- TiSi (Fm-3m): GGA-PBEsol E_f -0.49 eV/atom [experiment: TiSi (Pnma): formation enthalpy -39.2 kcal/mol (298 K)]
- Ta₄Ge₃C (No. 6): r²SCAN (remark: doubtful: it includes the strain energy of another functional's geometry) E_f 0.19 eV/atom
- TaNbC₂ (No. 6): r²SCAN E_f -0.22 eV/atom
- Hg2BiI (P3m1): SevenNet-0 (machine-learned potential) E_f -0.07 eV/atom
- MgZnO₂ (No. 156): GGA-PBEsol E_f -2.10 eV/atom
- KLaZr₂O₆ (No. 38): SevenNet-l3i5+D3(BJ) (machine-learned potential) E_f -3.22 eV/atom
- RuSi (F-43m): PET-OMAD-S (machine-learned potential) E_f 0.37 eV/atom [experiment: RuSi (phase not stated): formation enthalpy -84.5 kJ/mol, or -0.438 eV/atom (298 K)]
- Ti₂Pt₂S₇Se (No. 8): GGA-PBEsol E_f -0.88 eV/atom
- Li₂₃Gd₆C (No. 225): PBE+U E_f 0.02 eV/atom
- Fe3Pt2Ni5 (C2/m): PET-OMat-S (machine-learned potential) E_f -0.09 eV/atom
- BaSrHf₂O₆ (No. 123): GGA-PBE (remark: doubtful) E_f -3.38 eV/atom
- HgMgSeTe (No. 160): GGA-PBEsol E_f -0.60 eV/atom